Calculated properties

We ran DFT-r2SCAN on ZnV4GeN2 (P-6m2) and found that its volume is 12 Å³ per atom.